Calculated properties

r2SCAN+rVV10 on r2SCAN geometries predicts that cleavage fracture on a (0001) plane decorated with Al_Ru substitutional defects in Ru (space group No. 194) (3.95 Al atoms/nm² (1 per 4 primitive surface cells), charge-neutral supercell, cleaved between atomic layers 2.13 Å apart) (remark: the same calculation in r2SCAN missed its lab check) has a change in relaxed work of separation per Al atom (bulk-to-surface segregation energy, negative if embrittling) of -0.94 eV and a relative change in relaxed W<sub>sep</sub> vs. the pure crystal of -9.1 %.